Computed values

According to rVV10, tetragonal FeCl<sub>4</sub> (iron tetrachloride) (space group I-42m) has a V/N of 25.4 A^3/atom.
At the DFT (r2SCAN) level, tetragonal TiKRbCl<sub>6</sub> (space group I-4) shows a V/N of 27.1 A^3/atom.
At the PBEsol+DMFT level, tetragonal Ti<sub>2</sub>GeAs<sub>3</sub> (space group P-4m2) shows a computed energy gap of 0.00 eV.
According to OFR2, orthorhombic AlMn<sub>2</sub>CrB<sub>4</sub> (space group Pmmm) has a computed energy gap of 0.00 eV.
As measured, unstrained SiC (alpha, wurtzite, P63mc) has a hole mass of 1 m_e (300 K). According to r2SCAN+D4, 15R-silicon carbide (under +2.25% shear between [11-20] and [1-100]) has a hole effective mass (harmonic mean over directions) of 0.661 m0.
At the WC level, tetragonal Ru<sub>2</sub>YAsP (space group I4mm) shows an average DOS within approximately ±0.2 eV of the Fermi level of 0.389 states/eV per atom.
At the DFT (PBEsol) level, orthorhombic Ni<sub>4</sub>Pt<sub>2</sub>FeMn (space group Pmm2) ((001) plane strained biaxially by +1.6%, remaining dimensions unchanged) shows an average nearest-neighbor distance of 2.547 Å, a minimum distance from Ni to its nearest neighbors of 2.513 Å and a distance from Ni to its farthest first-shell neighbor of 2.678 Å.
According to DFT (PBEsol), InB4PSb4 (space group I-4) has a second-order elastic constant C<sub>13</sub> of 57.67 GPa, a second-order elastic constant C<sub>33</sub> of 173.4 GPa, a second-order elastic constant C<sub>44</sub> of 81.00 GPa, a Poisson's ratio (Voigt–Reuss–Hill average) of 0.209, a calculated Vickers hardness (empirical relation) of 10.31 GPa and a polycrystalline longitudinal sound velocity of 5.572 km/s.